First-principles data

Task: estimate the HSE06 hybrid DFT result for Sc4Al3N7 (R3m, no. 160).
Answer: E_form -1.69 eV/atom

Task: estimate the DFT (PBEsol) result for the (101) surface of MnAu4Ag (P4/mmm, no. 123) (12.5 Å film) (remark: not the ground state).
Answer: D(E) averaged from about 0.2 eV below to about 0.2 eV above EF 0.374 states/eV per atom and maximum atom-resolved spin moment 4.057 Bohr magnetons

Task: estimate the r2SCAN meta-GGA result for an In_i[0] center in In5AlN5As (P3m1, no. 156) (36-atom cell).
Answer: maximum host-atom displacement Δr_max 2.446 angstrom

Q: What does rVV10 give for Hf2ZrVSe8 (P2/m, no. 10)?
A: The D(E) averaged from about 0.4 eV below to about 0.4 eV above EF is 0.359 states/eV per atom, the spin polarisation in the vicinity of the Fermi level is 62.87 % and the maximum atom-resolved spin moment is 1.340 Bohr magnetons.

Task: estimate the DFT (PBEsol) result for BaCrO4 (I41/amd, no. 141).
Answer: calculated E_gap 2.50 eV
As measured, BaCrO4 (Pnma) has a band gap of 2.6 eV.

Q: What does DFT (PBEsol) give for the (100) surface of ordered PtGe0.5Si0.5 (Pmc21, no. 26) (9.1 Å film)?
A: The calculated E_gap is 0.00 eV.

Task: estimate the DFT-LDA result for Hf2CN (R3m, no. 160).
Answer: D(E) averaged from about 0.4 eV below to about 0.4 eV above EF 0.341 states/eV per atom

Task: estimate the SOGGA result for a Va_Te[0] center (8-fold site) in K6MnTe4 (P63mc, no. 186) (44-atom cell).
Answer: total spin magnetic moment of the cell 20 Bohr magnetons and maximum atom-resolved spin moment 4.206 Bohr magnetons

Q: What does DFT (PBEsol) give for the (010) surface of Ti2AgAl3 (Cmmm, no. 65) (12.4 Å film)?
A: The specific surface energy is 2.03 J/m^2.

Q: What does r2SCAN meta-GGA give for Sc3Te4 (Cmmm)?
A: The lattice constant a is 8.367 angstrom, the b is 11.56 angstrom and the lattice constant c is 4.132 angstrom.

Task: estimate the r2SCAN meta-GGA result for BaIrNiCu (R3m, no. 160).
Answer: lattice constant a 4.237 angstrom and lattice constant c 16.20 angstrom

Task: estimate the HSE06 hybrid DFT result for the (110) surface of La4CSe3 (P2/c) (10.7 Å film) (remark: doubtful: it includes the strain energy of another functional's geometry).
Answer: specific surface energy 0.78 J/m^2